Formula; Theory; Remark; log10 of the forward rate constant in s⁻¹ at 200 °C; log10 of the forward rate constant in s⁻¹ at 300 °C; log10 of the forward rate constant in s⁻¹ at 400 °C
elementary step cyclo[CH₂CH₂CH₂CH₂CH₂CH₂CH₂CH₂]* ⟶ cyclo[CH₂CH₂CH₂CH₂CH₂CH₂CH₂CH]* + H* on the Al-terminated (001) facet of θ-phase CuAl₂; harmonic transition-state theory on RPBE//rev-vdW-DF2; the reactant is unbound in this method, so this means little; -3.8; -1.0; 1.0